## alpha-Al2O3 (R-3c), P on Al's site, charge -2, atom: Al with 6 O at 1.82 to 2.35 Å, 2.5 Å from the defect
r²SCAN ΔSCF results
remark: such values missed their lab check, which had only other elements
Al 2p core-level shift relative to the perfect crystal: -0.79 eV
initial-state term of ΔE_B(Al 2p) (defective minus perfect crystal): -0.47 eV
core-hole screening component of the aluminum 2p XPS chemical shift vs. the defect-free crystal: -0.32 eV